Computed values

At the HSE06 level, monoclinic O4 Th1 Zr1 (space group P2/c, No. 13) shows a calculated electronic band gap of 6.00 eV. At the r2SCAN+rVV10 level, GaS2 (space group P-1) shows a density of 3.34 g/cc, a ΔE vs. competing phases of 118 meV/atom and a cohesive energy of the solid of 3.62 eV/atom. According to r2SCAN, Ta35MoN18 (space group Cm) has a bulk modulus K of 301 GPa. According to r2SCAN, orthorhombic Cr1 Si1 Tb1(101) (space group Pnma, No. 62) has a workfunction of 3.04 eV. At the the study of doping limits (r2SCAN+rVV10, against HSE06's band edges) level, LaYSe3 (space group Cmcm) shows a p-type dopability limit above the valence band edge of -0.64 eV and an E_C − E_F at the n-type doping limit of -0.99 eV. According to r2SCAN, trigonal C3 Si2 Ti4 (space group P-3m1, No. 164) has a ΔE_f of -0.74 eV/atom. At the r2SCAN+rVV10 level, trigonal Ga4 N5 Na2 Th4 (space group P-3m1, No. 164) shows a V/N of 20.2 Å³/atom. At the r2SCAN level, rhombohedral B6 Ta2 Ti1 (space group R-3m, No. 166) shows a net spin moment of 0.00 μB per atom. Measurements on I1 In1 (Cmcm) find a density of 5310 kg/m³. According to HSE06+D3, orthorhombic I1 In1 (space group Cmcm, No. 63) has a calculated E_g^dir of 1.45 eV, a calculated E_g^SOC of 1.26 eV and a density of 5.82 g/cc. According to r2SCAN, orthorhombic La2 N5 Pa2 Ti1 (space group Immm, No. 71) has a maximum on-site magnetic moment of 0.09 Bohr magnetons, a magnetization of 0.07 T, an abs((N_↑ − N_↓)/(N_↑ + N_↓)) at E_F of 18 % and an energy by which FM order is favored over the best competing order of 8 meV per magnetic atom. According to r2SCAN, triclinic Gd4 Hf2 Ni1 O12 (space group P-1, No. 2) has a bulk modulus K of 176 GPa. At the r2SCAN level, tetragonal Al1 Ge1 Ni4 Zn2 (space group P4/mmm, No. 123) shows a shear modulus of elasticity of 50 GPa and an elastic modulus of 138 GPa. At the RPBE level, beta-WSi2(0001) shows a non-dissociative N2 adsorption energy with the RPBE functional of -0.77 eV. At the r2SCAN level, orthorhombic N5 Ta2 Ti1 (space group Cmcm, No. 63) shows a ΔE_f of -1.11 eV/atom. According to r2SCAN, rhombohedral Ir2 Ru3 Si4 Zn1 (space group R-3m, No. 166) has a V/N of 12.7 Å³/atom. According to r2SCAN, the (0001) surface of Ni48Ag13Ge17 (space group P3) has an E_surf of 0.83 J m-2.